DFT results

We ran DFT (PBEsol) on the (0 1 0) surface plane of Ag2 F4 Pd1 (P21/c) (8.7 Å film) and found that its electron affinity is 4.77 eV. We ran HSE12 on the (1 0 1) surface plane of zinc orthosilicate (I-42m) (8.1 Å film) and found that its electron affinity is 3.30 eV. When the (010) surface of YbTaO4 (P2/c) (16.0 Å film) is calculated with DFT (r2SCAN) (remark: 4f levels left out), the electron affinity is 3.44 eV. When the (11-20) surface of HgSbP (P3m1) (7.7 Å film) is calculated with DFT (PBEsol), the electron affinity is 4.09 eV. We ran r2SCAN+SOC on the (1 1 0) surface plane of Ge3 Sn1 (Pmm2) (7.1 Å film, hydrogen-capped) and found that its electron affinity is 3.45 eV. When the (1 1 0) surface plane of F6 K1 Rb2 Rh1 (Fm-3m) (9.4 Å film) is calculated with hybrid DFT (HSE06), the electron affinity is 1.84 eV. When the (1 0 0) surface plane of As1 Ir1 Te1 (P21/c) (12.4 Å film) is calculated with DFT (LDA), the electron affinity is 4.49 eV. When the (010) surface of Sr2CeO4 (Pbam) (10.3 Å film) is calculated with DFT (PBEsol), the electron affinity is 1.92 eV. We ran HSE12s on the (11-20) surface plane of Ag2 K1 Rb1 Te2 (P-3m1) (9.5 Å film) and found that its electron affinity is 2.58 eV. We ran DFT (r2SCAN) on the (0 1 0) surface plane of Al3 As3 In1 Sb1 (Cm) (10.4 Å film) and found that its electron affinity is 4.25 eV. We ran r2SCAN-L on a (11-20)-oriented film of Ba1 Ge1 Zn1 (about 9 Å thick, with Sr for the outermost Ba) and found that its electron affinity is 3.29 eV. When the (0 1 0) surface plane of As2 In5 N1 P2 (Cm) (8.2 Å film) is calculated with hybrid DFT (HSE06), the electron affinity is 3.99 eV. When the (11-20) surface of InAl3As4 (P3m1) (10.2 Å film) is calculated with DFT (PBEsol), the electron affinity is 3.98 eV. We ran hybrid DFT (HSE06) on the (1 0 0) surface plane of Ruddlesden-Popper Ba2ZrO4 (6.3 Å film) and found that its electron affinity is 1.08 eV. When the (11-20) surface of BaOsFeO6 (P312) (10.2 Å film) is calculated with hybrid DFT (HSE06) (remark: doubtful: this k-mesh is coarse for a metal), the electron affinity is 5.04 eV. When the (11-20) surface of Cd2Zn2Se3Te (R3m) (6.3 Å film) is calculated with HISS+SOC, the electron affinity is 3.60 eV. When the (100) surface of In2Ga3AsSb4 (Imm2) (4.4 Å film) is calculated with hybrid DFT (HSE06), the electron affinity is 3.75 eV. We ran DFT (LDA) on the (110) surface of K2ZrF6 (C2/c) (11.3 Å film) and found that its electron affinity is 1.53 eV. When the (1 0 0) surface plane of Br2 Cl4 Fr2 Po1 (I4/mmm) (7.7 Å film) is calculated with hybrid DFT (HSE06), the electron affinity is 3.26 eV. We ran r2SCAN+rVV10 on a two-dimensional crystal of Se1 Te3 W2 (P2/m) (2 layers) and found that its electron affinity is 3.59 eV. When the (1 1 0) surface plane of bismuth(III) fluoride (Cmcm) (13.7 Å film) is calculated with DFT (r2SCAN), the electron affinity is 2.47 eV. When the (001) surface of SbVO4 (P21/c) (10.3 Å film) is calculated with HISS (remark: not the ground state; doubtful), the electron affinity is 4.53 eV. When the (0 1 0) surface plane of Hf1 O4 Zn2 (Pbam) (14.4 Å film) is calculated with DFT (LDA), the electron affinity is 3.55 eV. When the (010) surface of La2ZnIrO6 (P21/c) (8.6 Å film) is calculated with HSE12s (remark: doubtful: this k-mesh is coarse for a metal), the electron affinity is 3.65 eV.